Computed values

PtRhYZn in F-43m, no. 216 by r2SCAN -> density of states at the Fermi level 0.54 per eV per atom
cesium lead fluorocarbonate in P-6m2, no. 187 by r2SCAN -> crystallographic density D_x 5.50 g/cm3
Ba2SrAlO in P4/mmm by r2SCAN+rVV10 -> number of electrons in occupied 5p states per Ba atom 5.9, normalized first moment of the occupied Ba 5p projected density of states about E_F -13.89 eV, number of electrons in occupied 3p states per Al atom 3.3, normalized first moment of the occupied Al 3p projected density of states about E_F -0.71 eV, number of electrons in occupied 2p states per O atom 5.4, normalized first moment of the occupied O 2p projected density of states about E_F -3.79 eV
Al8Ga2Pd in C2/m, no. 12 by r2SCAN -> maximum ρλ over the transport axes 9.87 ×10⁻¹⁶ Ω m²
TlNbV2O8 in Pnma by r2SCAN -> m*_DOS (electrons) 6.2 m_e, effective density of states for electrons at room temperature 3.9e+20 cm^-3, spacing of the two lowest CBs 0.00 eV, m_h* 7.8 m_e, m*_DOS,h 9.9 m_e, effective density of states at the valence band edge at room temperature 7.9e+20 cm^-3
BiCa2GaP in P21/m, no. 11 by r2SCAN+rVV10 -> Im ε_inter at ħω = 0.5 eV 3.2, Im ε_inter at ħω = 0.75 eV 2.9, Im ε_inter at ħω = 1 eV 4.4, Im ε_inter at ħω = 1.25 eV 6.2, Im ε_inter at ħω = 1.5 eV 9.3, Im ε_inter at ħω = 2 eV 10
Cl12GeSn5 in C2/m, no. 12 by r2SCAN+rVV10 -> shortest Ge–Cl bond length 2.70 Å, shortest Sn–Cl bond length 2.83 Å
nickel(II) iodate in P21, no. 4 by r2SCAN -> formation energy -0.53 eV per atom; vs experiment: Ni(IO3)2 (phase not stated): formation enthalpy = -116.9 kcal/mol (298 K)